Computed values

crystal & space group & case & functional & result \\
\hline
PbPtO2 & Imma & - & r2SCAN with the gap of HSE06, with independent particles & k (film, λ = 248 nm) 1.85; film RI at 248 nm 2.54 \\
Fe2SiS4 & P-42m & gap: own, wavelength: 249, period: 100, width: 30, height: 150 & Meep, on r2SCAN & wire-grid polarizer extinction ratio at 249 nm 16.9 dB; wire-grid transmission for the passed polarisation at 249 nm 57 % \\
CdRh2O4 & Fd-3m & - & r2SCAN & volume 12.2 Å3/atom \\
CoO₂ & Pnnm, no. 58 & - & r2SCAN+U & maximum magnetic moment on an individual atom 0.36 μB; μ0M 0.47 T; modulus of the electron spin polarization P(EF) 100 %; lowest energy among non-FM spin configurations, referenced to FM 26 meV per magnetic atom \\